Computed values

Q: What does LAK on r²SCAN geometries give for bulk CdTe (F-43m) in which 3.12% of the cadmium sites are occupied by copper (impurity density 4.5×10²⁰ cm⁻³) (without spin-orbit coupling, r2SCAN+rVV10 cell size and shape kept as before doping, periodically spaced neutral dopants) (remark: not checked against measurements)?
A: The average energy of the majority-spin Cu d states in the valence band relative to the VB edge is -0.32 eV, the bottom of the majority-spin Cu d level in the valence band (above the valence band edge) is -0.54 eV, the upper bound of the majority-spin Cu d resonance in the valence band relative to the VBM is -0.27 eV, the filling of the majority-spin Cu d level in the valence band is 100 % and the share on Cu of the majority-spin Cu d level in the valence band is 31 %.